Simulation summary

clean Ag(111), ordered monolayer of the phosphonic acid C4H11O3P (R-PO(OH)2 → RPO3* + H2, R = butyl), molecules packed at 3.97 per nm², 2 to a cell
functional: optB88-vdW on rev-vdW-DF2 geometries
remark: not checked against measurements; noisy by about 0.05 eV
work function of the uncoated surface: 4.81 eV

bare (100)-oriented TiN surface, ordered monolayer of the thiol C11H25NS (R-SH → RS* + ½ H2, R = 11-aminoundecyl), molecules packed at 4.48 per nm², 2 to a cell
functional: optB88-vdW on rev-vdW-DF2 geometries
remark: not checked against measurements; noisy by about 0.05 eV
work function of the uncoated surface: 3.19 eV

bare Pt(111), ordered monolayer of the sulfonic acid C10H5F17O3S (R-SO3H → RSO3* + ½ H2, R = 1H,1H,2H,2H-perfluorodecyl), 3.75 molecules per nm², 1 per cell
functional: rev-vdW-DF2
remark: not checked against measurements
work function of the uncoated surface: 5.99 eV

clean Al(111), ordered monolayer of the carboxylic acid C7H5F9O2 (R-COOH → RCOO* + ½ H2, R = 1H,1H,2H,2H-perfluorohexyl), molecules packed at 3.63 per nm², 1 to a cell
functional: r2SCAN+rVV10 on rev-vdW-DF2 geometries
remark: not checked against measurements
work function of the uncoated surface: 4.17 eV